DFT results

Calculations on Ta2NbCrP4 in Pmm2 (1 + 1 superlattice) with GGA-PBEsol yield a calculated band gap of 0.00 eV.
With LDA, we obtain for HfSnH4 in R-3m a calculated band gap of 0.00 eV.
Calculations on BeBr2 in Ibam, no. 72 with r2SCAN+rVV10 yield a bulk modulus of 12 GPa.
With GGA-PBEsol, we obtain for CoPdNi2Ge2Si2 in Pm (1 + 1 superlattice) a mean distance from Pd to its 10 nearest neighbours of 2.587 Å and a mean distance from Co to its 10 nearest neighbours of 2.550 Å.
With GGA-PBE, we obtain for GaAlIn2O6 in R3, no. 146 a volume of 11.0 Å³/atom.
Calculations on Ba2AsPBr2 in P1, no. 1 (1/1 SL) with GGA-PBEsol yield a density of 4.616 g/cm³, a mean distance to the nearest neighbour of 2.785 Å, a lattice constant a of 4.871 Å, a lattice constant b of 5.365 Å, a lattice constant c of 8.646 Å and a mean distance from As to its 2 nearest neighbours of 2.736 Å.
As measured, AgCl (Fm-3m) has a formation enthalpy of -127 kJ/mol (cubic, 298 K). Calculations on rock salt AgCl with MACE-MPA-0 (machine-learned potential) yield an energy of formation of -0.53 eV/atom.
Calculations on ZnCdO2 in P-4m2, no. 115 with GGA-PBEsol yield an energy of formation of -1.21 eV/atom.
Calculations on C15 Co2Hf in Fd-3m, no. 227 with LDA (VWN) yield a calculated band gap of 0.00 eV.
Calculations on Zn4S2TeSe in P-4m2, no. 115 (1/1 SL) with LAK (remark: doubtful: it includes the strain energy of another functional's geometry) yield an energy of formation of -0.87 eV/atom.
With GGA-PBE, we obtain for SnSiGe2 in P-4m2, no. 115 a volume of 25.6 Å³/atom.
Calculations on GaAlLa2O6 in P4/mmm, no. 123 (2/2 SL) with GGA-PBEsol yield a mean electron mass of 0.55 m_e.
With LDA, we obtain for NiPdTe2Se2 in P2, no. 3 (2/2 SL) a density of states within about 0.4 eV of the Fermi level of 0.489 states/eV per atom.
With PET-OMat-S (machine-learned potential), we obtain for Ga2InAlSb4 in P3m1, no. 156 (1/1 SL) a shear modulus (Hill average) of 23.38 GPa, a Young's modulus (Hill average) of 59.15 GPa, an elastic constant C11 of 74.39 GPa, an elastic constant C12 of 29.43 GPa, an elastic constant C13 of 20.35 GPa and an elastic constant C33 of 88.72 GPa.
Calculations on SrCaScReO6 in F-43m (1 + 1 superlattice) with GGA-PBEsol (remark: doubtful) yield a spin polarisation near the Fermi level of 13.12 % and a largest spin moment on one atom of 0.398 μB.
Calculations on a two-dimensional structure of NiClBr with PBE+D3(BJ) (remark: doubtful) yield an electron affinity of 4.99 eV.